First-principles data

| formula | case | method | remark | Δlog₁₀(uptake rate) at 400 °C (bare Si minus HfO2) |
|---|---|---|---|---|
| bare Si(100), with buckled dimers (p(2×2)) versus amorphous HfO2 with 6.7 OH per nm² | initial uptake of BCl3 with no inhibitor, precursor at 10 Pa | transition-state theory on rev-vdW-DF2//r²SCAN+rVV10 (no better than guessing on published processes) | this method missed its lab check on sticking probabilities; first steps on ideal surfaces, not a film's selectivity; one patch of a glass that a learned potential made; this approach missed its lab check on selectivity; uptake on HfO2 may be too high; uptake on bare Si may be too high | -0.8 |